Simulation summary

When tetragonal RuFe3Cd4 [P4/mmm, No. 123] is calculated with DFT-HSE06 (remark: doubtful: the cell isn't fully relaxed), the net magnetic moment is 1.27 μB/atom.
When hexagonal Zr3Ti3GaBi2 [P-62m, No. 189] ((0001) plane strained biaxially by +0.8%) is calculated with DFT-PBEsol, the density of states within about 0.2 eV of the Fermi level is 0.421 states/eV per atom, the energy relative to the unstrained cell is 1.561 meV/atom and the mean in-plane stress, positive in tension is 1.513 GPa.
When triclinic C4N5Se3 [P-1, No. 2] is calculated with HSE06+D3(BJ), the density of states within about 0.4 eV of the Fermi level is 0.157 states/eV per atom.
We ran vdW-DF2 on trigonal PdRu6Sn4 [P3m1, No. 156] (at p = 3 GPa) and found that its net magnetic moment is 0.22 μB/atom.
We ran DFT-r2SCAN on rhombohedral Fe3Ge2 [R-3m, No. 166] (moments aligned ↑↑↓) and found that its net magnetic moment is 0.54 μB/atom. Experimentally, Fe1.5Ge (alloy, Ni2In type, P63/mmc) has a saturation moment per atom of 0.84 μB.
We ran DFT-r2SCAN on tetragonal indium bismuthide [P4/nmm, No. 129] (under biaxial strain of -3.6% in the (100) plane, other dimensions fixed) and found that its mean in-plane stress, positive in tension is -3.027 GPa.
When cubic YNiAu4 [F-43m, No. 216] is calculated with DFT-PBEsol, the volume is 18.3 Å³/atom.
We ran DFT-r2SCAN on orthorhombic Zr2ZnN [Cmcm, No. 63] and found that its elastic Debye temperature is 487.4 K.
When cubic Sc2IrCu [Fm-3m, No. 225] is calculated with DFT-PBEsol, the formation energy is -0.68 eV/atom.
We ran DFT (LDA) on BaZrN2 [R-3m] and found that its elastic constant C13 is 80.68 GPa, its elastic constant C33 is 363.9 GPa, its elastic constant C44 is 88.64 GPa, its Poisson's ratio (Hill average) is 0.238, its longitudinal speed of sound in a polycrystal is 6.491 km/s and its transverse speed of sound in a polycrystal is 3.806 km/s.
We ran DFT-HSE06 on hexagonal SrCuSn [P6_3/mmc, No. 194] (remark: without LO-TO splitting) and found that its highest zone-center phonon frequency is 193 cm-1.
We ran DFT-r2SCAN on rhombohedral Ga4Al3Sb4As3 [R3m, No. 160] and found that its volume is 26.3 Å³/atom.
We ran DFT-r2SCAN on Fe4Ni2ZnGa [P-4m2] and found that its density of states within about 0.2 eV of the Fermi level is 0.648 states/eV per atom, its spin polarisation near the Fermi level is -44.42 % and its largest spin moment on one atom is 2.769 μB.
When trigonal Pd9AuSn2 [P-3m1, No. 164] is calculated with DFT-r2SCAN, the density of states within about 0.4 eV of the Fermi level is 0.461 states/eV per atom.
When AlZn2SbO6 [R3] is calculated with DFT-r2SCAN, the formation energy is -2.07 eV/atom.
When B6AlPSb6 [Imm2] is calculated with DFT-r2SCAN, the volume is 18.4 Å³/atom.